DFT results

Q: What does r2SCAN meta-GGA give for a single Ar atom inserted into amorphous Ti37Al27C36 (averaged over structural models) (remark: not checked against measurements; a saddle's energy may be too low, if the glass itself settled; an unconverged hop may be higher; leaves out a cell with no converged saddle; a learned potential made the glass)?
A: The zero-point correction to the activation energy of permeation (from Ar gas) is 0.03 eV.